First-principles data

1. am-Al$_{2}$O$_{3}$ with a surface OH concentration of 7.2 per nm², surface O atom (bonded to 2 Al, and to In of the adsorbate; 2.2 Å below the adsorbate-free surface's top heavy atom) beside the adsorbed product of the step O-H* + InMe3 → O-InMe2* + CH4, surface concentration Γ = 0.90 nm⁻²: PBEsol ΔSCF on r²SCAN+rVV10 geometries (remark: its lab check passed, but had no case like this; one small patch, and a learned potential made the glass; the surface is metastable, as it has a lower form; the product may have lower forms) BE(O 1s) relative to E$_{vac}$ of the surface prior to adsorption (single-line experimental calibration) 536.09 eV, ΔBE(O 1s) vs. the substrate peak 0.05 eV
2. α-cristobalite SiO2(101) with 4.9 single silanols per nm², surface O atom (bonded to Si, and to Ti of the adsorbate; 0.3 Å below the adsorbate-free surface's top heavy atom) beside the adsorbed product of the step O-SiMe3* + Ti(OiPr)4 → O-Ti(OiPr)3* + SiMe3(OiPr) (earlier: SiMe3(NMe2) binds at O-H and loses NMe2 as HNMe2), coverage 0.61 per nm²: r²SCAN ΔSCF on r²SCAN+rVV10 geometries (remark: its lab check passed, but had no case like this; the product may have lower forms) BE(O 1s) relative to E$_{vac}$ of the surface prior to adsorption (single-line experimental calibration) 536.90 eV, ΔBE(O 1s) vs. the substrate peak -1.07 eV, O 1s initial-state shift vs. the substrate line -0.22 eV, ΔBE_final(O 1s) vs. substrate peak -0.85 eV
3. am-HfO$_{2}$ with a surface OH concentration of 6.7 per nm², surface O atom (bonded to H and Hf, and to Zr of the adsorbate; accepting an H bond from O; 1.7 Å below the adsorbate-free surface's top heavy atom) beside the adsorbed product of the step O-H* + ZrCp(NMe2)3 → O-Zr(C5H5)(NMe2)2* + HNMe2, surface concentration Γ = 0.84 nm⁻²: r²SCAN ΔSCF on r²SCAN+rVV10 geometries (remark: its lab check passed, but had no case like this; one small patch, and a learned potential made the glass; the product may have lower forms) BE(O 1s) relative to E$_{vac}$ of the surface prior to adsorption (single-line experimental calibration) 535.85 eV, ΔBE(O 1s) vs. the substrate peak 1.50 eV, O 1s initial-state shift vs. the substrate line 0.67 eV, ΔBE_final(O 1s) vs. substrate peak 0.83 eV
4. clean monoclinic ZrO$_{2}$($\bar{1}$11) slab, surface O atom (bonded to 2 Zr, and to Br of the adsorbate; 0.1 Å above the adsorbate-free surface's top heavy atom) beside reacted Br2 (split into Br (on Zr) and Br (on O and Zr)), surface concentration Γ = 0.75 nm⁻²: PBEsol ΔSCF on r²SCAN+rVV10 geometries (remark: its lab check passed, but had no case like this; other products may be lower) BE(O 1s) relative to E$_{vac}$ of the surface prior to adsorption (single-line experimental calibration) 536.30 eV, ΔBE(O 1s) vs. the substrate peak 0.96 eV